With HSE12s, we obtain for Cu4Au (110) (space group I4/mmm) (t_film = 7.7 Å) a work function of 4.55 eV. Calculations on the (110) surface of CaLa2Pd (space group Pnma) (9.0 Å film) with r2SCAN+rVV10+SOC yield a work function of 2.78 eV. With HSE06, we obtain for the (110) surface of VRuRhZn (space group F-43m) (8.4 Å film) a work function of 4.57 eV. Calculations on InAu (001) (space group Cmcm) (t_film = 12.8 Å) with HSE06 yield a work function of 4.33 eV. Calculations on Bi3Au2 (0001) (space group P6_3/mmc) (t_film = 20.0 Å) with r2SCAN yield a work function of 4.23 eV. With HSE06, we obtain for Ir5TiSc4 (110) (space group P4/mmm) (t_film = 4.4 Å) a work function of 3.97 eV. Calculations on Sc3SbSe2 (010) (space group C2/c) (t_film = 11.7 Å) with r2SCAN yield a work function of 3.71 eV. With PBEsol, we obtain for Mo6Ta5Zr (001) (space group Immm) (t_film = 20.4 Å) a work function of 4.75 eV.